{"formula": "MgHg4SeTe4", "sg": "Imm2", "case": "(010) surface, 9.1 Å film", "xc": "mBEEF", "remark": "doubtful: it includes the strain energy of another functional's geometry", "surface energy [J/m²]": 0.18}
{"formula": "Sc4ZrPd5", "sg": "P4/mmm", "case": "(110) slab, film thickness 9.1 Å", "xc": "rev-vdW-DF2", "remark": "doubtful: it includes the strain energy of another functional's geometry", "surface energy [J/m²]": 1.40}